Calculations on the (001) surface of Ag2HgSnTeS3 (space group Cm) with r²SCAN+rVV10 yield a γ<sub>surf</sub> of 0.37 J/m².